First-principles data

When Cd on Ge's site in rutile GeO2 (P42/mnm) (charge -1, spin 1/2, about D2h symmetry, nucleus: Ge with 6 O at 1.85 to 1.91 Å, 3.45 Å from the atom with the most spin, mean of 4 alike) is calculated with r²SCAN on HSE06 geometries (remark: the isotropic part lacks core polarization), the isotropic ⁷³Ge hyperfine constant is 3.10 MHz and the ⁷³Ge axial hyperfine parameter b (defined by A∥ = a + 2b) is -0.12 MHz.
When cadmium at a substitutional site in Ge (at the measured lattice, charge -1, spin 1/2, about Cs symmetry, nucleus: Ge with 4 Ge at 2.44 to 2.46 Å, 6.25 Å from the atom with the most spin, mean of 2 alike) is calculated with DD-PBE0 on HSE06 geometries (remark: probably depends on the cell's size; sensitive to the k-mesh; the isotropic part lacks core polarization), the isotropic ⁷³Ge hyperfine constant is -2.58 MHz and the ⁷³Ge axial hyperfine parameter b (defined by A∥ = a + 2b) is -1.64 MHz.